According to r2SCAN, Ba2Ag2AsBi (No. 187) has a density of states within about 0.2 eV of the Fermi level of 0.022 states/eV per atom.
At the MACE-MPA-0 (machine-learned potential) level, B2NP (P3m1) (-1.5% biaxial strain in the (11-20) plane) shows a volume of 8.9 Å³/atom.
At the SevenNet-0 (machine-learned potential) level, Zr6Al2GaN3 (No. 12) shows a transverse speed of sound in a polycrystal of 2.682 km/s and an elastic Debye temperature of 352.1 K.
At the DSH level, TiSe2I2 (No. 12) (on the lattice of ZrSe2I2) shows a computed smallest direct gap of 2.310 eV.
At the vdW-DF-C09 level, Zr3Zn (No. 139) shows an energy of formation of -0.18 eV/atom.
At the PBEsol level, InScCu2O2Te2 (P4mm) shows an energy of formation of -1.16 eV/atom.
According to PBEsol, Sr2Au2HfSe5 (No. 12) (remark: without LO-TO splitting) has a top optical phonon of 195 cm-1.
According to SOGGA11, Sc6In3P2N (No. 12) has a density of states within about 0.4 eV of the Fermi level of 0.541 states/eV per atom and an energy of mixing from Sc2InN and Sc2InP in the R-3m structure of 46.03 meV/atom.
At the r2SCAN level, MoAgGa2 (No. 123) (remark: doubtful) shows a mean Fermi velocity of 4.312 10⁵ m/s.
According to HSE06, Pd3PtAg2S6 (No. 164) has an energy of formation of -0.39 eV/atom.
According to PBEsol, InSn3 (No. 139) has a lowest optical phonon at the zone centre (negative if imaginary) of 46.89 cm⁻¹, a resistivity from phonons at 300 K (in the basal plane) of 17.17 μΩ cm, a resistivity from phonons at 300 K (along c) of 14.11 μΩ cm, an electron-phonon coupling constant λ of 1.417 and an electrons' mean free path at 300 K of 5.066 nm.
At the HSE03 level, LaYMn2Os2P4 (No. 21) shows a computed band gap of 0.00 eV.
At the PET-OMat-S (machine-learned potential) level, InAl2PSb2 (No. 44) shows a volume of 28.6 Å³/atom.
At the LDA level, CdI2-type hafnium diselenide (-3.6% biaxial strain in the (0001) plane) shows an energy relative to the unstrained cell of 27.50 meV/atom and a mean in-plane stress, positive in tension of -5.273 GPa.
At the PBEsol level, AlBP2 (No. 156) (at 5 GPa) shows a volume of 15.1 Å³/atom.
At the PBEsol level, wurtzite aluminum nitride (No. 186) (-1.6% biaxial strain in the (11-20) plane) shows an energy relative to the unstrained cell of 6.630 meV/atom and a mean in-plane stress, positive in tension of -6.245 GPa.